First-principles data

compound  space group  system  theory  average energy required to remove all N2 [eV per molecule]  total mass fraction releasable as N2 [%]
Sc2Hf3N4  P-3m1  species: N2  r²SCAN  8.52  8.2